Simulation summary

When CaIr2Sn7 (space group I4/mmm) is calculated with optB88-vdW (remark: doubtful: it includes the strain energy of another functional's geometry), the formation energy is -0.28 eV per atom.

We ran DFT (PBEsol) on NaLaPb2O6 (space group P4/mmm, No. 123) and found that its formation energy is -1.61 eV per atom.

We ran SevenNet-0 (machine-learned potential) on Rb4AgH5 (space group R-3m) and found that its formation energy is -0.01 eV per atom.

We ran HSE06 hybrid DFT on Fe8Co4PbGe3 (space group P-43m) and found that its formation energy is -0.01 eV per atom.

When Au3Bi (space group Pmmn, No. 59) is calculated with HSE06 hybrid DFT, the formation energy is 0.02 eV per atom.

When C8H7NO2 (space group P2_1, No. 4) is calculated with r2SCAN+D4, the formation energy is -0.27 eV per atom.

We ran RPA@r2SCAN on PdNi3GeSi3 (space group R3, No. 146) and found that its formation energy is -0.20 eV per atom.

When TaCo6Ti5 (space group Cmmm, No. 65) is calculated with PET-OMat-S (machine-learned potential), the formation energy is -0.35 eV per atom.